First-principles data

B3LYP predicts that CdSiP2 chalcopyrite has a G_iso of 44.2 GPa, an E_iso of 111 GPa, a Poisson coefficient ν in the isotropic approximation of 0.253, a C11 of 120 GPa, a C12 of 49.8 GPa and a C13 of 56.5 GPa.